Calculated properties

According to r2SCAN with semicore states, a Zn atom (bonded to 4 O at 1.89 to 2.42 Å) in amorphous In-Ga-Zn oxide (In:Ga:Zn = 1:1:4) (defect-free, quenched sample 4) (remark: such values missed their lab check; a learned potential made the glass) has a quadrupole coupling C_Q of ⁶⁷Zn of 43.0 MHz.
At the r2SCAN level, a Zn atom (bonded to 4 O; 3.63 Å from the defect) at an O vacancy holding two H (charge +2; as one H on metal and a hydroxyl; the missing O was bonded to 1 In and 3 Zn; nearest metals Zn at 2.0 Å, Zn at 2.3 Å, Zn at 2.4 Å, In at 2.4 Å and Zn at 3.2 Å) in indium zinc oxide (amorphous, 1 In per 3 Zn) (remark: such values missed their lab check; a learned potential made the glass) shows a quadrupole coupling C_Q of ⁶⁷Zn of -17.4 MHz and a field-gradient asymmetry η of 0.87.
According to HSE06 on r2SCAN geometries, a Zn atom (bonded to 4 O; 3.78 Å from the defect) at an O vacancy holding two H (charge +2; as one H on metal and a hydroxyl; the missing O was bonded to 1 In and 3 Zn; nearest metals Zn at 2.0 Å, Zn at 2.0 Å, In at 2.1 Å, Zn at 2.4 Å and Zn at 3.6 Å) in a-InGaZnO (In:Ga:Zn = 1:1:2) (remark: such values missed their lab check; a learned potential made the glass) has a quadrupole coupling C_Q of ⁶⁷Zn of -12.8 MHz.
According to LAK on r2SCAN geometries, a Zn atom (bonded to 4 O; 3.54 Å from the defect) at an O vacancy holding two H (charge 0; as two H on metals; the missing O was bonded to 2 In, 1 Ga and 1 Zn; nearest metals Ga at 1.7 Å, Zn at 2.1 Å, In at 2.5 Å, In at 2.8 Å and Ga at 2.9 Å) in low-density amorphous InGaZnO4 (5.53 g/cm³) (remark: such values missed their lab check; a learned potential made the glass) has a quadrupole coupling C_Q of ⁶⁷Zn of 32.9 MHz.
According to r2SCAN, a Zn atom (bonded to 4 O at 1.92 to 2.13 Å) in amorphous In-Ga-Zn oxide (In:Ga:Zn = 1:3:2) (defect-free, quenched sample 5) (remark: such values missed their lab check; a learned potential made the glass) has a quadrupole coupling C_Q of ⁶⁷Zn of 22.0 MHz and a field-gradient asymmetry η of 0.26.
At the LAK on r2SCAN geometries level, a Zn atom (bonded to 5 O at 1.94 to 2.42 Å) in amorphous In-Ga-Zn oxide (In:Ga:Zn = 4:2:3) (defect-free, quenched sample 2) (remark: such values missed their lab check; a learned potential made the glass; the sign means little, as η is near 1) shows a quadrupole coupling C_Q of ⁶⁷Zn of -17.1 MHz.
At the LAK on r2SCAN geometries level, a Zn atom (bonded to 4 O at 1.87 to 2.27 Å) in a-InGaZnO (In:Ga:Zn = 3:2:1) (defect-free, melt-quenched sample 2) (remark: such values missed their lab check; a learned potential made the glass; the sign means little, as η is near 1) shows a quadrupole coupling C_Q of ⁶⁷Zn of 35.6 MHz.
According to r2SCAN, a Zn atom (neighbours O at 1.92, 2.05, 2.10 and 2.12 Å; nearest metal Ga at 2.76 Å; 2.42 Å from the defect) at an O vacancy (charge +2; the missing O was bonded to 2 Ga and 2 Zn; nearest metals Ga at 2.1 Å, Zn at 2.4 Å, Zn at 2.8 Å, Ga at 3.0 Å and Zn at 3.4 Å) in gallium zinc oxide (amorphous, 1 Ga per 2 Zn) (remark: such values missed their lab check; a learned potential made the glass; includes a lasting rearrangement of the glass) has a quadrupole coupling C_Q of ⁶⁷Zn of 22.9 MHz and a field-gradient asymmetry η of 0.63.
According to r2SCAN with semicore states, a Zn atom (bonded to 4 O at 1.91 to 2.01 Å) in indium zinc oxide (amorphous, 1 In per 1 Zn) (defect-free, melt-quenched sample 1) (remark: such values missed their lab check; a learned potential made the glass) has a quadrupole coupling C_Q of ⁶⁷Zn of 9.9 MHz.
According to HSE06 on r2SCAN geometries, a Zn atom (bonded to 4 O; 3.07 Å from the defect) at interstitial H (charge -1; as a hydroxyl; nearest metals Zn at 2.5 Å, Ga at 2.8 Å, In at 2.8 Å, In at 3.0 Å and In at 3.0 Å) in a-InGaZnO (In:Ga:Zn = 2:1:1) (remark: such values missed their lab check; a learned potential made the glass; it may ionize in a larger cell; metals trap two of the electrons, and in HSE06 such forms are almost never as stable as charge +1) has a quadrupole coupling C_Q of ⁶⁷Zn of 25.8 MHz.
At the LAK on r2SCAN geometries level, a Zn atom (bonded to 4 O at 1.91 to 2.04 Å) in amorphous Ga-Zn oxide (Ga:Zn = 1:5) (defect-free, quenched sample 2) (remark: such values missed their lab check; a learned potential made the glass) shows a quadrupole coupling C_Q of ⁶⁷Zn of 23.9 MHz.
At the HSE06 on r2SCAN geometries level, a Zn atom (bonded to 3 O at 1.86 to 1.90 Å) in a-InGaZnO (In:Ga:Zn = 1:3:6) (defect-free, melt-quenched sample 4) (remark: such values missed their lab check; a learned potential made the glass) shows a quadrupole coupling C_Q of ⁶⁷Zn of 58.0 MHz.
At the HSE06 on r2SCAN geometries level, a Zn atom (bonded to 4 O at 1.97 to 2.05 Å) in indium zinc oxide (amorphous, 1 In per 2 Zn) (defect-free, melt-quenched sample 1) (remark: such values missed their lab check; a learned potential made the glass) shows a quadrupole coupling C_Q of ⁶⁷Zn of 17.1 MHz.
At the HSE06 on r2SCAN geometries level, a Zn atom (bonded to 4 O at 1.92 to 2.01 Å) in a-InGaZnO (In:Ga:Zn = 5:1:6) (defect-free, melt-quenched sample 1) (remark: such values missed their lab check; a learned potential made the glass) shows a quadrupole coupling C_Q of ⁶⁷Zn of 17.0 MHz.
At the HSE06 on r2SCAN geometries level, a Zn atom (bonded to 4 O; 2.83 Å from the defect) at interstitial H (charge +1; as a hydroxyl; nearest metals Zn at 2.3 Å, Ga at 2.4 Å, Zn at 2.6 Å, Zn at 2.8 Å and Ga at 3.1 Å) in gallium zinc oxide (amorphous, 2 Ga per 1 Zn) (remark: such values missed their lab check; a learned potential made the glass) shows a quadrupole coupling C_Q of ⁶⁷Zn of -15.6 MHz.
At the HSE06 on r2SCAN geometries level, a Zn atom (bonded to 4 O at 1.95 to 2.01 Å) in indium zinc oxide (amorphous, 2 In per 1 Zn) (defect-free, melt-quenched sample 1) (remark: such values missed their lab check; a learned potential made the glass) shows a quadrupole coupling C_Q of ⁶⁷Zn of 14.4 MHz.
According to r2SCAN, a Zn atom (bonded to 4 O; 3.01 Å from the defect) at interstitial H (charge -1; as H on metal; nearest metals Zn at 1.7 Å, In at 1.9 Å, In at 2.8 Å, Zn at 3.0 Å and Zn at 3.2 Å) in a-InGaZnO (In:Ga:Zn = 3:1:2) (remark: such values missed their lab check; a learned potential made the glass; usually not the lowest form at this charge; includes a lasting rearrangement of the glass) has a quadrupole coupling C_Q of ⁶⁷Zn of -13.8 MHz and a field-gradient asymmetry η of 0.28.